Computed values

Q: What does HISS give for AgF6Sb (space group R-3) (remark: without LO-TO splitting)?
A: The ω_max(Γ) is 670 cm^-1.

Task: estimate the PET-OMat-S+D3(BJ) (machine-learned potential) result for ClLiO2 (space group Cmcm).
Answer: lowest zone-center optical phonon frequency (negative if imaginary) 47.92 cm^-1

Q: What does r2SCAN+D3(BJ) give for S3Sb4SeTe2 (space group R3m) (shear strain of +1.8% between the [11-20] and [1-100] directions)?
A: The calculated min. direct gap is 0.293 eV.

Task: estimate the HISS+SOC result for In2TaTi3 (space group P4/mmm) (pressure: 10 GPa).
Answer: calculated VBM–CBM gap 0.00 eV

Task: estimate the vdW-DF3-opt2 result for InSiS3 (space group P-31m) (+1% biaxial strain in the (0001) plane).
Answer: E_strained − E_unstrained 1.826 meV atom⁻¹ and half-trace of the in-plane stress tensor (compression negative) 1.434 GPa

Q: What does hybrid DFT (HSE06) give for K3LiS2 (space group P-4m2)?
A: The density is 1.732 g cm⁻³, the mean nearest-neighbour distance is 3.058 angstrom, the lattice parameter a is 5.041 angstrom, the lattice parameter c is 7.109 angstrom and the mean distance d_avg of the 4 nearest atoms from the Li site is 3.002 angstrom.

Q: What does DFT-PBEsol give for InNb6Sn (space group Pm-3) (uniaxial [001] strain of -1%)?
A: The D(E) averaged from about 0.2 eV below to about 0.2 eV above EF is 1.465 states/eV per atom, the E_strained − E_unstrained is 1.057 meV atom⁻¹ and the applied uniaxial stress (σ > 0 for tension) is -1.872 GPa.

Task: estimate the DFT-PBEsol result for MgNi3WZn (space group I4/mmm).
Answer: D(E) averaged from about 0.4 eV below to about 0.4 eV above EF 0.537 states/eV per atom, Voigt–Reuss–Hill shear modulus 82.65 GPa, isotropic Young's modulus in the Voigt–Reuss–Hill (VRH) scheme 212.2 GPa, highest zone-center phonon frequency of the computed cell 337.0 cm^-1, ΔH_mix relative to WNi3Zn2 (P4/mmm) and WNi3Mg2 (P4/mmm) -14.92 meV atom⁻¹ and ν (Hill average) 0.284

Q: What does DFT-PBEsol give for Ga3MoZn3 (space group R-3m) (remark: without LO-TO splitting)?
A: The ω_max(Γ) is 283 cm^-1.

Q: What does DFT (r2SCAN) give for Al2C2Hf3Ti (space group P3m1)?
A: The volume is 15.9 Å³/atom.

Task: estimate the HSE12s result for CrV3Zr2 (space group R-3m).
Answer: volume 15.9 Å³/atom

Task: estimate the DFT (LDA) result for CHf3N3Nb (space group Amm2).
Answer: D(E) averaged from about 0.2 eV below to about 0.2 eV above EF 0.314 states/eV per atom

Task: estimate the DFT-PBEsol result for AgTeF6 (space group Fm-3m).
Answer: D(E) averaged from about 0.2 eV below to about 0.2 eV above EF 0.161 states/eV per atom, Voigt–Reuss–Hill shear modulus 11.64 GPa, isotropic Young's modulus in the Voigt–Reuss–Hill (VRH) scheme 32.20 GPa, elastic modulus C11 92.14 GPa, elastic modulus C12 22.65 GPa and elastic modulus C44 4.39 GPa

Q: What does DFT (LDA) give for TiAs (space group P-6m2) (-3% biaxial strain in the (0001) plane)?
A: The net magnetic moment μ is 0.23 μB/atom.

Task: estimate the MACE-MPA-0 (machine-learned potential) result for B2Ba5O6P2Sr (space group P-6m2).
Answer: bulk modulus K 46 GPa

Q: What does DFT (LDA) give for Ag2BaSe4Si (space group I-42m) ((001)-plane biaxial strain: +1%)?
A: The E_strained − E_unstrained is 1.443 meV atom⁻¹ and the half-trace of the in-plane stress tensor (compression negative) is 0.961 GPa.